[HSE06-D3(BJ)//r2SCAN+rVV10 with a CCSD(T) cluster correction] Si(111), with one F on each top Si atom, etch step (*Si)3Si• + SF4(g) → (*Si)3SiF + SF3(g) (the dangling bond taking F from SF4), 1.15 nm² cell (remark: not checked against measurements): ΔE_ads before reaction (negative if bound) = -0.28 eV, ΔE_r from isolated reactants to desorbed products = -1.59 eV, E(adsorbed products) − E(separated reactants) = -1.74 eV, desorption energy (E_des) of the gas-phase product = 0.15 eV
[ωB97M-V//r2SCAN+rVV10] H-covered Si0.5Ge0.5(001)-(2×1) under −2.0% epitaxial strain, commensurate with Si, reaction Si2H6(g) + H* → SiH3* + SiH4(g) (exchange with a surface group; the molecule's Si atom gives one of its own H atoms to the leaving group, and takes the surface's) at a surface Si atom, periodic surface cell, 2.36 nm² (remark: not checked against measurements; one random arrangement of the alloy): adsorption energy of the reactant before it reacts (negative values mean binding) = -0.50 eV, reaction energy after desorption of the gaseous product, relative to the separated reactants = -0.33 eV, reaction energy excluding product desorption (separated reactants to adsorbed products) = -0.54 eV, E_des of the gaseous product = 0.21 eV
[rev-vdW-DF2//r2SCAN+rVV10] bare anatase TiO2(101), etch step SOCl2(g) → Cl (on 1 Ti) + SOCl (on 1 O and 1 Ti) (SOCl2 breaking its S-Cl bond), 1.16 nm² cell (remark: not checked against measurements): ΔE_ads prior to reaction (< 0 when bound) = -0.70 eV, product energy minus the sum of the isolated reactant energies = -1.05 eV
[RPBE//r2SCAN+rVV10] α-cristobalite SiO2(101) with 4.9 single silanols per nm², reaction Ga-O-H* + HfCl4 → Ga-O-HfCl3* + HCl (next cycle's ligand exchange; following O-H* + GaMe3 → O-GaMe2* + CH4 and then O-GaMe2* + H2O → O-GaMe(OH)* + CH4 and then O-GaMe(OH)* + H2O → O-Ga(OH)2* + CH4; the grafted Ga is bonded to one O and one OH of the surface), 1.63 nm² cell (remark: not checked against measurements): adsorption energy of the reactant before it reacts (negative values mean binding) = -0.35 eV, reaction energy after desorption of the gaseous product, relative to the separated reactants = 0.27 eV, reaction energy at the most stable site found, from separated reactants to separated products = 0.24 eV, reaction energy excluding product desorption (separated reactants to adsorbed products) = 0.51 eV, E_des of the gaseous product = -0.24 eV